DFT results

With r²SCAN+rVV10, we obtain for orthorhombic Au2BrI (space group #38) a density of states at the Fermi level of 0.070 states/eV per atom.

Calculations on Sr2CaTi3O9 (space group Cmmm) (+2% uniaxial strain along [010]) with DFT-PBE yield a calculated band gap of 1.8 eV.